Compound & Symmetry & Case & Functional & Remark & Result \\
\hline
cubic VPt$_{3}$ & Pm$\bar{3}$m & Sn replacing Pt (Sn$_{\mathrm{Pt}}$), sublattice concentration 1/24 & GGA-PBEsol & - & energy of substitution 0.57 eV \\
Ta$_{7}$Mo & - & thin film exposing the (100) face, roughly 9 Å in thickness, a {110} face of the cubic parent, outermost molybdenum substituted with chromium & HSE & - & density of states N(E) averaged over approximately E$_{F}$ ± 0.2 eV 0.776 states/eV per atom \\
Ga2Si2O7 & C2/m & - & GGA-PBEsol & - & lowest zone-center optical phonon frequency (negative if imaginary) 56.32 cm^-1 \\
hexagonal Fe$_{3}$GaSi$_{2}$ & P6/mmm & neutral Ga-on-Si antisite defect (Ga$_{\mathrm{Si}}$), calculated in a cell of 36 atoms & HSE & - & density of states N(E) averaged over approximately E$_{F}$ ± 0.4 eV 0.247 states/eV per atom; spin polarization near the Fermi level -29.22 %; total magnetization of the cell 38.11 μB; largest atomic spin magnetic moment 2.472 μB \\
trigonal Sr$_{6}$RhPt & P$\bar{3}$1c & Al replacing Pt (Al$_{\mathrm{Pt}}$), sublattice concentration 1/4 & GGA-PBEsol & - & density of states N(E) averaged over approximately E$_{F}$ ± 0.4 eV 0.695 states/eV per atom \\
hexagonal MgCuP & P6$_{3}$/mmc & Ga replacing Mg (Ga$_{\mathrm{Mg}}$), doped with 25% gallium & WC+SOC & - & density of states N(E) averaged over approximately E$_{F}$ ± 0.4 eV 0.195 states/eV per atom \\
(100) tetragonal Cs$_{3}$PtO$_{4}$ surface & I4/mmm & t$_{film}$ = 16.8 Å & HSE & - & calculated band gap 0.00 eV \\
ilmenite-type NiTiO$_{3}$ & - & Y replacing Ti (Y$_{\mathrm{Ti}}$), sublattice concentration 1/8 & LDA & not the ground state & total magnetization of the cell 15.01 μB; largest atomic spin magnetic moment 1.469 μB \\
Sc2AgGa & Fm-3m & neutral Ga-on-Ag antisite, 32-atom cell & LDA & - & density of states N(E) averaged over approximately E$_{F}$ ± 0.4 eV 0.831 states/eV per atom \\
NaBeP & P4/nmm & - & N12-SX & - & calculated smallest direct gap 2.159 eV \\
hexagonal Zr$_{3}$MnAl$_{3}$Si$_{2}$ & P$\bar{6}$2m & - & GGA-PBEsol & without LO-TO splitting & ω$_{max}$(Γ) 387 cm^-1 \\
Zr$_{5}$Ga$_{3}$ & - & thin film exposing the (101) face, approx. thickness 7 Å, In instead of the outermost Ga & HSE12s & - & vacuum work function 3.86 eV \\
(100) tetragonal HfCoPt$_{2}$ surface & I4/mmm & t$_{film}$ = 3.9 Å & r²SCAN & - & density of states N(E) averaged over approximately E$_{F}$ ± 0.2 eV 0.613 states/eV per atom; spin polarization near the Fermi level -15.08 %; largest atomic spin magnetic moment 1.768 μB \\
tetragonal RbAgC$_{2}$ & P4/mmm & - & HSE & - & volume 27.5 Å³ per atom \\
triclinic Pd$_{13}$Sn$_{2}$ & P$\bar{1}$ & neutral vacancy on the Sn sublattice (V$_{\mathrm{Sn}}$), in the palladium-rich limit, using a cell of 30 atoms & MACE-MPA-0 (machine-learned potential) & - & E$_{f}$ 1.33 eV \\
(010) monoclinic Mg$_{2}$AgInS$_{4}$ surface & Cm & t$_{film}$ = 8.1 Å & HSE & - & surface formation energy 0.45 J m-2 \\